First-principles data

When Cl6 K1 Mn2 in #12 is calculated with r2SCAN+U+rVV10, the electron m* (∥ b) is 3.4 m0, the CB effective mass m_e* at 4° from the a* direction is 6.4 m0 and the m_e* (4° from [001]) is 17 m0.

When Ba2 O5 Sc2 in #15 is calculated with DFT (r2SCAN), the m_e* (21° from [001]) is 0.40 m0, the electron m* (∥ b) is 0.99 m0 and the effective mass m_n* for electrons 19° away from [101] is 1.1 m0.

When C12H6MnN2O4 in #15 is calculated with r2SCAN+rVV10, the CB effective mass m_e* at 8° from the a* direction is 2.6 m0, the m_e* (8° from [001]) is 6.9 m0 and the electron m* (∥ b) is 26 m0.

When F6 Rb1 Sc1 Sr1 in #74 is calculated with DFT (r2SCAN), the conduction-band effective mass along a is 1.7 m0, the electron effective mass along c is 2.9 m0 and the electron m* (∥ b) is 3.9 m0.

When Ba2 Nb1 S6 Ti1 in #166 is calculated with DFT (r2SCAN), the effective mass of electrons in the (001) plane is 0.49 m0 and the electron effective mass along c is 0.70 m0.

When Bi1 O5 Ru1 in #1 is calculated with r2SCAN+rVV10, the CB effective mass m_e* at 37° from the a* direction is 1.0 m0 and the effective mass m_n* for electrons 31° away from the a axis is 5.6 m0.

We ran r2SCAN+rVV10 on Ir1 Sb1 Se4 in #12 and found that its electron m* (∥ b) is 0.52 m0, its electron mass 17° off the ab-plane normal is 0.63 m0 and its effective mass m_n* for electrons 17° away from the a axis is 1.2 m0.

When Ba2 H6 Mn1 O6 in #14 is calculated with r2SCAN+U, the electron m* (∥ b) is 0.43 m0, the conduction-band effective mass along a is 0.43 m0 and the effective electron mass along c* is 0.46 m0.